DFT results

CH3CHNCH3 adsorption on Ru/Si-terminated CsCl-type RuSi(110); rev-vdW-DF2; shortest N-Ru distance (adsorbate N, surface Ru): 2.18 Å; intramolecular C–C bond length of the adsorbed species: 1.50 Å; max. C-N bond length (adsorbate): 1.47 Å
atomic N adsorbed on Ru(0001) precovered with 5.9 N per nm², 1.02 nm² cell; rev-vdW-DF2; shortest N-Ru distance (adsorbate N, surface Ru): 1.86 Å
SiMe3(NMe2) adsorbed on bare RuAl(110), 1.00 intact molecules per nm²; rev-vdW-DF2; shortest adsorbate–surface N–Ru distance: 2.42 Å